Simulation summary

crystal  symmetry  theory  remark  C11 [GPa]  C12 [GPa]  C44 [GPa]
Zr₂Pt₆B  Fm3̄m, No. 225  MACE-MPA-0 (machine-learned potential)  doubtful: the cell is unstable against strain in DFT  250.1  165.7  -15.73